First-principles data

At the ωB97M-V/SMD//B3LYP-D4 with no outer waters level, aqueous [InI(H2O)5]²⁺ (octahedral, singlet) shows a Wiberg index for the indium–iodine bond of 0.93 and an In–O(water) Wiberg bond order of 0.29.